First-principles data

[LAK with a full core hole on r2SCAN geometries] low-density a-InGaZnO4 (ρ = 4.75 g/cm³), O atom (neighbours Ga at 2.01 Å (which has 4 O), Zn at 2.05 Å (4 O), Zn at 2.06 Å (4 O), In at 2.23 Å (6 O); 2.28 Å from the defect) at an O vacancy (charge +2; the missing O was bonded to 2 Ga and 2 Zn; nearest metals Ga at 1.7 Å, Zn at 2.1 Å, Ga at 2.5 Å, Zn at 2.7 Å and Ga at 3.1 Å), convolved with a 1 eV broadening function, energies calibrated on the observed peak of ZnO (remark: not checked against measurements; a learned potential made the glass; includes a lasting rearrangement of the glass): peak cross-section of the O K-edge absorption (1st of 3 peaks) = 1.13 Mb, peak cross-section of the O K-edge absorption (2nd of 3 peaks) = 0.91 Mb, peak cross-section of the O K-edge absorption (3rd of 3 peaks) = 0.40 Mb
[LAK with a full core hole on r2SCAN geometries] non-crystalline In–Ga–Zn oxide with [In]:[Ga]:[Zn] = 5:1:3, O atom (neighbours Ga at 2.00 Å (which has 6 O), In at 2.14 Å (6 O), In at 2.19 Å (6 O), In at 2.25 Å (5 O)), pristine, quenched model 6, 1 eV broadening, energies calibrated against the measured ZnO peak (remark: not checked against measurements; a learned potential made the glass): peak cross-section of the O K-edge absorption (1st of 3 peaks) = 0.93 Mb, peak cross-section of the O K-edge absorption (2nd of 3 peaks) = 0.67 Mb, peak cross-section of the O K-edge absorption (3rd of 3 peaks) = 0.81 Mb
[LAK with a full core hole on r2SCAN geometries] non-crystalline In–Ga–Zn oxide with [In]:[Ga]:[Zn] = 1:2:1, O atom (neighbours Ga at 1.87 Å (which has 5 O), Ga at 1.88 Å (3 O), In at 2.08 Å (5 O); 2.57 Å from the defect) at an O vacancy (charge 0; the missing O was bonded to 1 In and 2 Ga; nearest metals Ga at 1.6 Å, Ga at 1.6 Å, In at 2.9 Å, Ga at 3.1 Å and Zn at 3.1 Å), convolved with a 1 eV broadening function, energies calibrated on the observed peak of ZnO (remark: not checked against measurements; a learned potential made the glass): peak cross-section of the O K-edge absorption (1st of 3 peaks) = 1.02 Mb, peak cross-section of the O K-edge absorption (2nd of 3 peaks) = 0.98 Mb, peak cross-section of the O K-edge absorption (3rd of 3 peaks) = 0.31 Mb
[LAK with a full core hole on r2SCAN geometries] amorphous gallium-zinc oxide (5:1 Ga:Zn), O atom (neighbours Ga at 1.81 Å (which has 4 O), Ga at 1.85 Å (4 O), Zn at 1.99 Å (4 O)), pristine, quenched model 2, 1 eV broadening, energies calibrated against the measured ZnO peak (remark: not checked against measurements; a learned potential made the glass): peak cross-section of the O K-edge absorption (1st of 4 peaks) = 1.03 Mb, peak cross-section of the O K-edge absorption (2nd of 4 peaks) = 0.98 Mb, peak cross-section of the O K-edge absorption (3rd of 4 peaks) = 0.72 Mb, peak cross-section of the O K-edge absorption (4th of 4 peaks) = 0.47 Mb
[LAK with a full core hole on r2SCAN geometries] amorphous In-Ga oxide (In:Ga = 1:2), O atom (of a hydroxyl; neighbours Ga at 1.90 Å (which has 4 O), Ga at 1.94 Å (4 O); H at 0.979 Å; 0.98 Å from the defect) at interstitial H (charge +1; as a hydroxyl; nearest metals Ga at 2.4 Å, Ga at 2.4 Å, Ga at 3.0 Å, Ga at 3.1 Å and In at 3.4 Å), 1 eV broadening, energy scale calibrated to ZnO's measured peak (remark: not checked against measurements; a learned potential made the glass): peak cross-section of the O K-edge absorption (1st of 2 peaks) = 1.85 Mb, peak cross-section of the O K-edge absorption (2nd of 2 peaks) = 0.46 Mb
[r2SCAN with a full core hole] amorphous gallium-zinc oxide (1:2 Ga:Zn), O atom (neighbours Ga at 1.89 Å (which has 4 O), Ga at 1.92 Å (4 O), Zn at 2.07 Å (4 O), Zn at 2.25 Å (4 O)), pristine, quenched model 2, 1 eV broadening, energies calibrated against the measured ZnO peak (remark: not checked against measurements; a learned potential made the glass): peak cross-section of the O K-edge absorption (1st of 2 peaks) = 1.47 Mb, peak cross-section of the O K-edge absorption (2nd of 2 peaks) = 0.42 Mb
[r2SCAN with a full core hole] amorphous In-Ga-Zn oxide (In:Ga:Zn = 2:2:1), O atom (neighbours Zn at 1.91 Å (which has 4 O), Zn at 1.95 Å (5 O), In at 2.05 Å (5 O)), defect-free, quenched sample 5, rearranged to a lower form, 1 eV broadening, energy scale calibrated to ZnO's measured peak (remark: not checked against measurements; a learned potential made the glass): peak cross-section of the O K-edge absorption (1st of 4 peaks) = 0.55 Mb, peak cross-section of the O K-edge absorption (2nd of 4 peaks) = 0.89 Mb, peak cross-section of the O K-edge absorption (3rd of 4 peaks) = 0.75 Mb, peak cross-section of the O K-edge absorption (4th of 4 peaks) = 0.61 Mb
[r2SCAN with a full core hole] amorphous indium-gallium oxide (2:1 In:Ga), O atom (neighbours In at 2.10 Å (which has 6 O), In at 2.19 Å (6 O), In at 2.34 Å (6 O), In at 2.38 Å (6 O)), pristine, quenched model 7, 1 eV broadening, energies calibrated against the measured ZnO peak (remark: not checked against measurements; a learned potential made the glass): peak cross-section of the O K-edge absorption (1st of 3 peaks) = 1.17 Mb, peak cross-section of the O K-edge absorption (2nd of 3 peaks) = 0.80 Mb, peak cross-section of the O K-edge absorption (3rd of 3 peaks) = 0.64 Mb
[r2SCAN with half a core hole] non-crystalline In–Ga–Zn oxide with [In]:[Ga]:[Zn] = 2:1:1, O atom (neighbours In at 2.04 Å (which has 4 O), In at 2.16 Å (5 O), In at 2.17 Å (6 O)), pristine, quenched model 7, 1 eV broadening, energies calibrated against the measured ZnO peak (remark: not checked against measurements; a learned potential made the glass): peak cross-section of the O K-edge absorption (1st of 4 peaks) = 0.93 Mb, peak cross-section of the O K-edge absorption (2nd of 4 peaks) = 0.91 Mb, peak cross-section of the O K-edge absorption (3rd of 4 peaks) = 0.70 Mb, peak cross-section of the O K-edge absorption (4th of 4 peaks) = 0.49 Mb
[LAK with a full core hole on r2SCAN geometries] amorphous indium-zinc oxide (2:1 In:Zn), O atom (neighbours In at 2.09 Å (which has 6 O), In at 2.12 Å (6 O), In at 2.12 Å (6 O)), pristine, quenched model 7, 1 eV broadening, energies calibrated against the measured ZnO peak (remark: not checked against measurements; a learned potential made the glass): peak cross-section of the O K-edge absorption (1st of 2 peaks) = 1.12 Mb, peak cross-section of the O K-edge absorption (2nd of 2 peaks) = 0.77 Mb
[r2SCAN with half a core hole] amorphous In-Zn oxide (In:Zn = 1:5), O atom (neighbours Zn at 1.93 Å (which has 4 O), Zn at 1.99 Å (4 O), Zn at 2.04 Å (4 O), Zn at 2.07 Å (5 O)), defect-free, quenched sample 2, 1 eV broadening, energy scale calibrated to ZnO's measured peak (remark: not checked against measurements; a learned potential made the glass): peak cross-section of the O K-edge absorption (1st of 5 peaks) = 0.93 Mb, peak cross-section of the O K-edge absorption (2nd of 5 peaks) = 1.05 Mb, peak cross-section of the O K-edge absorption (3rd of 5 peaks) = 1.08 Mb, peak cross-section of the O K-edge absorption (4th of 5 peaks) = 0.86 Mb, peak cross-section of the O K-edge absorption (5th of 5 peaks) = 0.48 Mb
[r2SCAN with half a core hole] non-crystalline In–Ga–Zn oxide with [In]:[Ga]:[Zn] = 1:4:1, O atom (neighbours Ga at 1.83 Å (which has 4 O), Zn at 1.88 Å (4 O), In at 2.15 Å (6 O)), pristine, quenched model 8, 1 eV broadening, energies calibrated against the measured ZnO peak (remark: not checked against measurements; a learned potential made the glass): peak cross-section of the O K-edge absorption (1st of 3 peaks) = 0.96 Mb, peak cross-section of the O K-edge absorption (2nd of 3 peaks) = 1.28 Mb, peak cross-section of the O K-edge absorption (3rd of 3 peaks) = 0.46 Mb
[r2SCAN with half a core hole] amorphous indium-gallium oxide (1:1 In:Ga), O atom (neighbours Ga at 1.87 Å (which has 4 O), Ga at 2.00 Å (5 O), In at 2.11 Å (4 O), In at 2.56 Å (5 O)), pristine, quenched model 5, 1 eV broadening, energies calibrated against the measured ZnO peak (remark: not checked against measurements; a learned potential made the glass): peak cross-section of the O K-edge absorption (1st of 3 peaks) = 0.78 Mb, peak cross-section of the O K-edge absorption (2nd of 3 peaks) = 0.82 Mb, peak cross-section of the O K-edge absorption (3rd of 3 peaks) = 1.09 Mb
[r2SCAN with half a core hole] amorphous In-Ga-Zn oxide (In:Ga:Zn = 1:3:6), O atom (of a hydroxyl; neighbours Zn at 1.98 Å (which has 4 O), Zn at 2.15 Å (5 O), In at 2.33 Å (6 O); H at 0.983 Å; 0.98 Å from the defect) at interstitial H (charge +1; as a hydroxyl; nearest metals Zn at 2.4 Å, Zn at 2.4 Å, Zn at 2.5 Å, In at 2.8 Å and Ga at 2.8 Å), 1 eV broadening, energy scale calibrated to ZnO's measured peak (remark: not checked against measurements; a learned potential made the glass; includes a lasting rearrangement of the glass): peak cross-section of the O K-edge absorption (1st of 2 peaks) = 0.80 Mb, peak cross-section of the O K-edge absorption (2nd of 2 peaks) = 1.70 Mb
[r2SCAN with a full core hole] non-crystalline In–Ga–Zn oxide with [In]:[Ga]:[Zn] = 2:3:1, O atom (of a hydroxyl; neighbours Ga at 1.88 Å (which has 4 O), In at 2.15 Å (6 O); H at 0.975 Å; 0.98 Å from the defect) at interstitial H (charge +1; as a hydroxyl; nearest metals Ga at 2.4 Å, Ga at 2.6 Å, In at 2.7 Å, Ga at 2.8 Å and Ga at 3.0 Å), convolved with a 1 eV broadening function, energies calibrated on the observed peak of ZnO (remark: not checked against measurements; a learned potential made the glass): peak cross-section of the O K-edge absorption (the only peak) = 1.42 Mb
[r2SCAN with a full core hole] amorphous In-Zn oxide (In:Zn = 5:1), O atom (neighbours Zn at 2.00 Å (which has 4 O), In at 2.06 Å (4 O), In at 2.18 Å (6 O), In at 2.33 Å (6 O); 3.22 Å from the defect) at an O vacancy (charge 0; the missing O was bonded to 3 In and 1 Zn; nearest metals In at 1.8 Å, Zn at 2.4 Å, In at 2.6 Å, In at 2.7 Å and In at 3.0 Å), 1 eV broadening, energy scale calibrated to ZnO's measured peak (remark: not checked against measurements; a learned potential made the glass; it may ionize in a larger cell): peak cross-section of the O K-edge absorption (1st of 2 peaks) = 0.97 Mb, peak cross-section of the O K-edge absorption (2nd of 2 peaks) = 0.68 Mb
[LAK with a full core hole on r2SCAN geometries] non-crystalline In–Ga–Zn oxide with [In]:[Ga]:[Zn] = 1:3:2, O atom (neighbours Ga at 1.86 Å (which has 4 O), Ga at 1.91 Å (4 O), Ga at 1.93 Å (4 O)), pristine, quenched model 5, 1 eV broadening, energies calibrated against the measured ZnO peak (remark: not checked against measurements; a learned potential made the glass): peak cross-section of the O K-edge absorption (1st of 3 peaks) = 1.24 Mb, peak cross-section of the O K-edge absorption (2nd of 3 peaks) = 1.05 Mb, peak cross-section of the O K-edge absorption (3rd of 3 peaks) = 0.37 Mb
[LAK with a full core hole on r2SCAN geometries] amorphous gallium-zinc oxide (1:5 Ga:Zn), O atom (neighbours Ga at 1.88 Å (which has 4 O), Zn at 1.93 Å (4 O), Zn at 2.09 Å (4 O), Zn at 2.10 Å (4 O); 1.54 Å from the defect) at an O vacancy (charge +2; the missing O was bonded to 1 Ga and 3 Zn; nearest metals Zn at 1.8 Å, Zn at 2.1 Å, Zn at 2.3 Å, Ga at 2.5 Å and Zn at 3.2 Å), convolved with a 1 eV broadening function, energies calibrated on the observed peak of ZnO (remark: not checked against measurements; a learned potential made the glass): peak cross-section of the O K-edge absorption (1st of 2 peaks) = 1.06 Mb, peak cross-section of the O K-edge absorption (2nd of 2 peaks) = 0.49 Mb
[LAK with a full core hole on r2SCAN geometries] amorphous gallium-zinc oxide (2:1 Ga:Zn), O atom (neighbours Ga at 1.83 Å (which has 4 O), Ga at 1.87 Å (5 O), Zn at 1.98 Å (4 O)), pristine, quenched model 3, 1 eV broadening, energies calibrated against the measured ZnO peak (remark: not checked against measurements; a learned potential made the glass): peak cross-section of the O K-edge absorption (1st of 3 peaks) = 1.12 Mb, peak cross-section of the O K-edge absorption (2nd of 3 peaks) = 0.89 Mb, peak cross-section of the O K-edge absorption (3rd of 3 peaks) = 0.36 Mb
[r2SCAN with a full core hole] amorphous indium-zinc oxide (1:2 In:Zn), O atom (neighbours Zn at 2.00 Å (which has 4 O), Zn at 2.05 Å (4 O), In at 2.20 Å (6 O), In at 2.22 Å (5 O)), pristine, quenched model 7, 1 eV broadening, energies calibrated against the measured ZnO peak (remark: not checked against measurements; a learned potential made the glass): peak cross-section of the O K-edge absorption (1st of 3 peaks) = 1.07 Mb, peak cross-section of the O K-edge absorption (2nd of 3 peaks) = 0.70 Mb, peak cross-section of the O K-edge absorption (3rd of 3 peaks) = 0.62 Mb
[LAK with a full core hole on r2SCAN geometries] non-crystalline In–Ga–Zn oxide with [In]:[Ga]:[Zn] = 1:1:2, O atom (neighbours Ga at 1.95 Å (which has 4 O), Zn at 2.05 Å (4 O), Ga at 2.14 Å (3 O), Ga at 2.19 Å (5 O); 2.92 Å from the defect) at an O vacancy (charge 0; the missing O was bonded to 2 Ga and 1 Zn; nearest metals Ga at 1.5 Å, Ga at 1.8 Å, Ga at 3.2 Å, Zn at 3.3 Å and Zn at 3.4 Å), convolved with a 1 eV broadening function, energies calibrated on the observed peak of ZnO (remark: not checked against measurements; a learned potential made the glass; includes a lasting rearrangement of the glass): peak cross-section of the O K-edge absorption (1st of 3 peaks) = 1.52 Mb, peak cross-section of the O K-edge absorption (2nd of 3 peaks) = 0.45 Mb, peak cross-section of the O K-edge absorption (3rd of 3 peaks) = 0.40 Mb
[r2SCAN with half a core hole] amorphous gallium-zinc oxide (1:1 Ga:Zn), O atom (neighbours Ga at 1.86 Å (which has 4 O), Ga at 1.89 Å (4 O), Zn at 1.97 Å (4 O)), pristine, quenched model 8, 1 eV broadening, energies calibrated against the measured ZnO peak (remark: not checked against measurements; a learned potential made the glass): peak cross-section of the O K-edge absorption (1st of 2 peaks) = 1.44 Mb, peak cross-section of the O K-edge absorption (2nd of 2 peaks) = 0.46 Mb
[LAK with a full core hole on r2SCAN geometries] amorphous indium-zinc oxide (1:1 In:Zn), O atom (neighbours Zn at 1.99 Å (which has 4 O), Zn at 1.99 Å (4 O), In at 2.16 Å (5 O), In at 2.17 Å (6 O)), pristine, quenched model 6, 1 eV broadening, energies calibrated against the measured ZnO peak (remark: not checked against measurements; a learned potential made the glass): peak cross-section of the O K-edge absorption (1st of 3 peaks) = 0.95 Mb, peak cross-section of the O K-edge absorption (2nd of 3 peaks) = 0.77 Mb, peak cross-section of the O K-edge absorption (3rd of 3 peaks) = 0.57 Mb
[r2SCAN with a full core hole] Ga2O3 (amorphous), O atom (neighbours Ga at 1.84 Å (which has 5 O), Ga at 1.93 Å (5 O), Ga at 1.94 Å (5 O)), pristine, quenched model 5, 1 eV broadening, energies calibrated against the measured ZnO peak (remark: not checked against measurements; a learned potential made the glass): peak cross-section of the O K-edge absorption (1st of 4 peaks) = 1.09 Mb, peak cross-section of the O K-edge absorption (2nd of 4 peaks) = 0.64 Mb, peak cross-section of the O K-edge absorption (3rd of 4 peaks) = 0.80 Mb, peak cross-section of the O K-edge absorption (4th of 4 peaks) = 0.63 Mb